Computed values

1. BaMgS2 (space group Pmmn): LDA ΔE_f -1.89 eV atom⁻¹
2. Hf2SnN (space group P63/mmc), cell parameters taken from Hf2GeN: r²SCAN lowest optical-branch frequency at the BZ center (negative for an imaginary mode) 72.10 1/cm
3. CuAlTe2 (space group P-4m2): r²SCAN mass density 5.245 g/cm^3, average nearest-neighbour interatomic distance 2.591 Å, unit-cell edge length a 4.247 Å, c 6.068 Å, mean distance d_avg of the 4 nearest atoms from the Te site 2.610 Å [experiment: CuAlTe2 (chalcopyrite, I-42d): density = 5.5 g/cm³]
4. BaPtZn2Sn (space group I4mm): r²SCAN+SOC N(E) within ~0.2 eV of E_F 0.429 states/eV per atom
5. NiB (space group Cmcm): r²SCAN N(E) within ~0.2 eV of E_F 0.269 states/eV per atom, average band velocity magnitude at E_F 4.813 10⁵ m/s
6. AgSnSb (space group F-43m): PET-OMat-S+D3(BJ) (machine-learned potential) lowest optical-branch frequency at the BZ center (negative for an imaginary mode) 69.42 1/cm
7. Cd6HgS6Se (space group R3m): PET-OMat-S (machine-learned potential) lowest optical-branch frequency at the BZ center (negative for an imaginary mode) 19.57 1/cm
8. Cd4SSe2Te (space group P4mm): GGA-PBEsol single-crystal elastic constant C33 50.35 GPa, single-crystal elastic constant C44 22.12 GPa, Voigt-Reuss-Hill Poisson ratio ν_VRH 0.329, v_L (polycrystal) 3.496 km/s, transverse sound velocity v_t of the polycrystalline aggregate 1.764 km/s, Debye characteristic temperature from elastic data 206.6 K
9. LuPt (space group Cmcm), cell parameters taken from YPt: rev-vdW-DF2 N(E) within ~0.2 eV of E_F 0.641 states/eV per atom, average band velocity magnitude at E_F 4.969 10⁵ m/s
10. AuCNS (space group R3m): r²SCAN orientationally averaged effective hole mass (harmonic average) 0.611 m_e
11. HfSn2S4Se2 (space group Cm), -1.2% equibiaxial strain in (001): rVV10 strain energy 2.820 meV per atom, mean biaxial stress (tension positive) -1.545 GPa
12. HfTiZrPd (space group P4mm): AM05+SOC (remark: doubtful: it includes the strain energy of another functional's geometry) ΔE_f -0.32 eV atom⁻¹